Computed values

A Ga atom (neighbours O at 1.83, 1.89 and 1.90 Å; nearest metal Ga at 3.22 Å; 1.85 Å from the defect) with the most spin in its sphere at an O vacancy (charge +1; the missing O was bonded to 1 Ga and 2 Zn; nearest metals Ga at 1.9 Å, Zn at 2.3 Å, Zn at 2.5 Å, Ga at 3.3 Å and Ga at 3.5 Å) in amorphous ternary oxide containing gallium and zinc in a mole ratio of 5 to 1 was studied in r2SCAN (remark: not checked against measurements; a learned potential made the glass; this method's Ga and In couplings were 30 to 70% too small in two measured radicals; the isotropic part lacks core polarization; this form is never the stable one in HSE06), where its ⁶⁹Ga isotropic hyperfine coupling constant equals 2440 MHz, its smallest-magnitude principal component of the ⁶⁹Ga HFC tensor equals 2370 MHz, its intermediate-magnitude principal value of the ⁶⁹Ga hyperfine tensor equals 2371 MHz and its largest-magnitude principal component of the gallium-69 hyperfine interaction equals 2579 MHz. Within HSE06 on r2SCAN geometries, a Ga atom (neighbours O at 1.80, 1.84, 1.87 and 1.88 Å; nearest metal Ga at 3.13 Å; 4.11 Å from the defect) at an O vacancy (charge +1; the missing O was bonded to 3 Ga; nearest metals Ga at 1.6 Å, Ga at 2.8 Å, Ga at 2.9 Å, Ga at 3.2 Å and Ga at 3.3 Å) in amorphous-phase Ga<sub>2</sub>O<sub>3</sub> (remark: not checked against measurements; a learned potential made the glass; this method's Ga and In couplings were 30 to 70% too small in two measured radicals; the isotropic part lacks core polarization; this form is never the stable one in HSE06) is found to have a ⁶⁹Ga isotropic hyperfine coupling constant of 122 MHz, a smallest-magnitude principal component of the ⁶⁹Ga HFC tensor of 117 MHz, an intermediate-magnitude principal value of the ⁶⁹Ga hyperfine tensor of 118 MHz and a largest-magnitude principal component of the gallium-69 hyperfine interaction of 130 MHz.